Crystal & Case & Method & Remark & Forward reaction barrier from the adsorbed state [eV] & TS energy vs. separated reactants [eV] & Energy barrier of the reverse surface reaction, from adsorbed products [eV] & Maximum uphill energy along the full pathway through desorption, from any state to any later one [eV] \\
\hline
α-cristobalite SiO$_2$(101) surface with a single-silanol density of 4.9 nm⁻² & reaction Zr-O-H* + HfCl4 → Zr-O-HfCl3* + HCl (next cycle's ligand exchange; following O-H* + ZrCl4 → O-ZrCl3* + HCl and then O-ZrCl3* + H2O → O-ZrCl2(OH)* + HCl and then O-ZrCl2(OH)* + H2O → O-ZrCl(OH)2* + HCl and then O-ZrCl(OH)2* + H2O → O-Zr(OH)3* + HCl; the grafted Zr is bonded to one O and one OH of the surface), surface supercell of 1.63 nm² & RPBE//r2SCAN+rVV10 & r2SCAN+rVV10 missed its lab check on barriers; a lower path may exist & 1.09 & 0.38 & 0.06 & 1.09 \\